DFT results

Formula  Symmetry  Method  Remark  Result
CdZnSe2  I-42d  WC  doubtful: it includes the strain energy of another functional's geometry  energy of formation -0.61 eV/atom
SrYAl4  I-4m2  WC  -  volume 24.2 Å³/atom
ordered Sn0.125Si0.875C  F-43m  vdW-DF2  -  energy of formation -0.05 eV/atom
TeO2  Fdd2  HSE06+BSE  doubtful: the k-points may have missed a band edge, or a crossing of bands  binding energy of the lowest direct exciton 0.648 eV